Calculated properties

HSE06 run on Ta2MoAlN2 (tantalum molybdenum aluminum nitride) (P4/nmm), Fe_Al, substitution level 1/8 finished: density of states within about 0.4 eV of the Fermi energy = 0.209 states/eV per atom
OFR2 run on Ba-Ca-Al compound BaCa3Al8 (P3m1) finished: density of states within about 0.4 eV of the Fermi energy = 0.486 states/eV per atom
r2SCAN run on CsSnSb (cesium tin antimonide) (C2/m) finished: density of states within about 0.4 eV of the Fermi energy = 0.140 states/eV per atom
PBEsol run on W-Pt-Cu compound WPt6Cu (P4/mmm), Pd_Pt (next to 4 Cu and 8 Pt), substitution level 1/24 finished: density of states within about 0.4 eV of the Fermi energy = 0.718 states/eV per atom
r2SCAN-L run on V-Mo compound VMo (Pmmn), Ta_V (next to 8 Mo and 6 V), Ta doping level: 6.25% finished: density of states within about 0.4 eV of the Fermi energy = 0.871 states/eV per atom
HSE06 run on Nb-Au compound NbAu2 (P6/mmm), Pb_Au, substitution level 1/18 finished: density of states within about 0.4 eV of the Fermi energy = 0.421 states/eV per atom
r2SCAN run on Ba-Cu-Ga compound Ba8CuGa2 (C2/m) finished: density of states within about 0.4 eV of the Fermi energy = 0.951 states/eV per atom
r2SCAN+SOC run on La9In3N2 (lanthanum indium nitride) (P-3m1), neutral C_i, supercell size: 28 atoms finished: density of states within about 0.4 eV of the Fermi energy = 0.645 states/eV per atom